Calculations on a (11-20)-oriented AgSrBa2 surface (#160) (6.8 Å film) with DFT (LDA) yield a work function of 1.60 eV.